Calculated properties

Compound & Space group & Case & Functional & Remark & Result \\
\hline
Hf2Pd9Bi & P4/mmm & - & HSE & - & DOS near E$_F$ (about ±0.4 eV) 0.277 states/eV per atom \\
Ti$_3$AgTe$_6$ (titanium silver telluride) & R$\bar{3}$ & (10$\bar{1}$0) slab, thickness t = 7.6 Å & GGA-PBEsol & - & workfunction 4.8 eV \\
InGa3TeSe3 & Cm & sheet, 2 layers & LDA & doubtful & valence band maximum below the vacuum level 5.4 eV \\
BaRhAl$_6$ intermetallic & P4/mmm & neutral Al-on-Rh antisite, 32-site supercell, all Δμ = 0 relative to the elemental phases & r²SCAN & doubtful & formation energy 2.2 eV \\
LiZrSe2 & P-3m1 & - & r²SCAN & - & E$_f$ -1.6 eV per atom \\
CdHg2Zn2Te5 & R3m & - & SevenNet-0 (machine-learned potential) & - & elastic stiffness c44 9.77 GPa; Poisson's ratio (Voigt–Reuss–Hill average) 0.366; longitudinal sound velocity v$_l$ (polycrystalline) 2.809 km/s; transverse elastic wave velocity in the polycrystal 1.291 km/s; Θ$_D$ (elastic) 134.1 K \\
CaMg$_4$Rh intermetallic & Pmma & neutral Mg-site vacancy (5-fold site), 24 atoms/cell & HISS & - & DOS near E$_F$ (about ±0.4 eV) 0.415 states/eV per atom \\
SrZn$_2$F$_6$ (strontium zinc fluoride) & P$\bar{3}$1m & (11$\bar{2}$0) slab, thickness t = 10.6 Å & HSE & - & surface energy per unit area 0.5 J/m2 \\
U$_2$Co$_3$Ge (uranium cobalt germanide) & P6$_3$/mmc & - & PBEsol+SOC & doubtful & net spin moment 0.0 μ_B/atom \\
BaCu2Si & Pmmn & - & GGA-PBEsol & - & E$_f$ -0.3 eV per atom \\
HfRuPtSi$_2$ (hafnium ruthenium platinum silicide) & I$\bar{4}$m2 & Cu on the Pt site, 1 of 5 replaced & r²SCAN & - & DOS near E$_F$ (about ±0.4 eV) 0.381 states/eV per atom \\
La$_2$AsTe & R$\bar{3}$m & neutral interstitial H atom, 28 atoms/cell & HSE12 & - & DOS near E$_F$ (about ±0.4 eV) 0.290 states/eV per atom \\
Rb2TaF2Br4 & C2/m & (110) surface, 11.9 Å film & HSE03+SOC & - & computed band-gap energy 0.0 eV \\
ScAgZrS$_4$ (scandium silver zirconium sulfide) & Imma & - & r²SCAN & - & unit cell dimension a 7.589 Å; unit cell dimension b 7.593 Å; unit-cell edge length c 10.74 Å \\
HfTaNbN$_3$ (hafnium tantalum niobium nitride) & P3m1 & neutral Hf-site vacancy (site 1 of 2), 48 atoms/cell & SOGGA & - & DOS near E$_F$ (about ±0.4 eV) 0.253 states/eV per atom \\
PdCo$_3$SiGe$_3$ & Cm & (0 1 0) slab, thickness t = 3.6 Å & HSE & - & workfunction 4.8 eV \\
AlB$_2$N$_3$ & Pm & neutral Al-site vacancy (site 1 of 2), 48 atoms/cell & HSE & doubtful & computed largest energy gap near the Fermi level 1.916 eV \\
monoclinic RbSO₂H & C2/m, no. 12 & neutral oxygen monovacancy (site 2 of 3), relative to the pure elements, supercell of 40 atoms & LDA & doubtful: it includes the strain energy of another functional's geometry & formation energy 3.0 eV \\
Mg$_3$HfCo$_8$ intermetallic & P3m1 & Au on the Co site (site 2 of 4), 1 of 24 replaced & r²SCAN & - & DOS near E$_F$ (about ±0.4 eV) 0.807 states/eV per atom; electron spin polarization in an energy window around E$_F$ -53.65 %; M$_{tot}$ per cell 33.12 μB; maximum site-projected spin moment 1.811 μB \\
Cd$_7$HgO$_8$ (cadmium mercury oxide) & Cmmm & - & r2SCAN+D3(BJ) & - & E$_{mix}$ (ref. HgO and CdO, both Pnma) 18.57 meV atom⁻¹ \\
AmI$_2$ (americium iodide) & P2$_1$/c & (0 0 1) slab, thickness t = 7.6 Å & GGA-PBEsol & - & avg. NN distance r$_{NN}$ 3.037 Å; film thickness t from the outermost nuclear positions 6.974 Å; shortest interatomic distance 2.944 Å \\
CsSnSb (cesium tin antimonide) & C2/m & (0 1 0) slab, thickness t = 8.9 Å & r²SCAN & - & electron affinity χ 3.1 eV \\
BeHgS2 & R3m & (11-20) surface, 9.3 Å film & r2SCAN+D4 & - & electron affinity χ 4.1 eV \\
InSiTe3 & P-31m & sheet, 1 layer & PET-OMat-S+D3(BJ) (machine-learned potential) & - & cleavage energy E$_{cl}$ 0.3 J/m2 \\